Simulation summary

Crystal & Space group & System & Method & Remark & Result \\
\hline
Hf$_{2}$TiN$_{2}$(001) slab & C2/m, monoclinic & 16.9 Å thick layer & PET-OMat-S (machine-learned potential) & - & surface energy per unit area 2.02 J/m^2 \\
BaMgZn$_{2}$Ga$_{2}$ & P$\bar{3}$m1, trigonal & - & DFT (PBEsol) & without LO-TO splitting & highest phonon wavenumber at q = 0 (without LO–TO splitting) 212 cm^-1 \\
MgHg$_{2}$ZnS$_{4}$(11$\bar{2}$0) slab & R3m, rhombohedral & 4.0 Å thick layer & AM05 & - & electron affinity 3.27 eV \\
Ba$_{2}$GeO$_{2}$Te$_{2}$(010) slab & P2$_{1}$/m, monoclinic & 6.4 Å thick layer & HSE06 hybrid DFT & - & theoretical VBM–CBM gap 2.85 eV \\
Ca4Mg3 & R-3 & neutral Ca-on-Mg antisite, 28-atom cell & MS2 & - & density of states within about 0.4 eV of the Fermi energy 0.859 states/eV per atom \\
Pb$_{2}$SeTe(100) slab & Pmn2$_{1}$, orthorhombic & 11.4 Å thick layer & TM & - & electron affinity 3.98 eV \\
CaCo$_{2}$As$_{2}$ & P4/nmm, tetragonal & - & HSE06 hybrid DFT & - & theoretical VBM–CBM gap 0.00 eV \\
CaRuFeSi2 & I-4m2 & Co substituting for Fe, 1 in 5 & DFT (PBEsol) & - & spin polarisation near the Fermi level -25.33 %; net spin magnetization integrated over the cell 3.281 Bohr magnetons; largest atomic spin magnetic moment 0.871 Bohr magnetons \\
Ge$_{7}$Si$_{3}$ & I$\bar{4}$m2, tetragonal & gallium substitutional on germanium (site 3 of 4), 1 of 21 replaced & r2SCAN meta-GGA & - & substitutional energy 0.28 eV \\
K$_{2}$HOBr(010) slab & P2$_{1}$/m, monoclinic & 8.4 Å thick layer & DFT-LDA & - & ionization potential (IP) 5.22 eV \\
Sn5As4P & I4/mmm & (100) surface, 8.0 Å film & r²SCAN+D3(BJ) & doubtful: it includes the strain energy of another functional's geometry & surface energy per unit area 0.68 J/m^2 \\
Pt$_{3}$ZnPb$_{2}$ & Cmcm, orthorhombic & - & HSE12+SOC & - & average volume per atom 19.9 A^3/atom \\
MgPbS$_{2}$ & C2/m, monoclinic & - & PET-OMat-S (machine-learned potential) & - & compression modulus 58 GPa \\
Ga2Al3N5 & R3m & neutral N vacancy (site 5 of 5), 40-atom cell & r2SCAN meta-GGA & doubtful: the moment doesn't fit the electron count, so bands are partly filled on this k-mesh & net spin magnetization integrated over the cell 0.594 Bohr magnetons; largest atomic spin magnetic moment 0.023 Bohr magnetons \\
CaPd$_{2}$Zn$_{2}$ & I4/mmm, tetragonal & - & DFT (PBEsol) & - & compression modulus 90 GPa \\
ZrTiTaGe$_{2}$ & Cmmm, orthorhombic & - & r2SCAN meta-GGA & - & E$_{form}$ -0.70 eV/atom \\
silicon diselenide & P2$_{1}$/c, monoclinic & chromium substitutional on silicon (site 1 of 2), 1 of 8 replaced & rev-vdW-DF2 & - & net spin magnetization integrated over the cell 2 Bohr magnetons; largest atomic spin magnetic moment 2.027 Bohr magnetons \\
MgPbSe$_{2}$(11$\bar{2}$0) slab & R3m, rhombohedral & 8.0 Å thick layer & DFT (PBEsol) & - & ionization potential (IP) 4.83 eV \\
monoclinic Pt$_{3}$Si(010) slab & - & 3.9 Å thick layer & HSE06 hybrid DFT & - & density of states within about 0.2 eV of the Fermi energy 0.404 states/eV per atom \\
MoVTe4 & P-3m1 & neutral Mo-on-Te antisite (site 3 of 4), 36-atom cell & rVV10 & - & theoretical HOMO-LUMO energy gap ΔE$_{HL}$ 0.000 eV \\
K$_{5}$LiSb$_{2}$ & R$\bar{3}$m, rhombohedral & - & BEEF-vdW & - & average volume per atom 39.7 A^3/atom \\
Li$_{3}$Ba$_{2}$NbN$_{4}$(001) slab & C2/c, monoclinic & 4.8 Å thick layer & HSE06 hybrid DFT & - & electron affinity 0.88 eV \\
YPt$_{2}$In & - & (010)-oriented film, around 9 Å in thickness, indices relative to the ordered structure's axes, outermost In exchanged for Ga & HSE06 hybrid DFT & - & electron work function 4.02 eV \\
Hf$_{2}$Ti$_{2}$P$_{5}$ & C2/m, monoclinic & - & rVV10 & - & reflectance R at λ = 589 nm 46.99 %; refractive index at a wavelength of 589 nm 3.241; k at 589 nm 2.544; refractive index at a wavelength of 193 nm 1.503; k at 193 nm 2.171 \\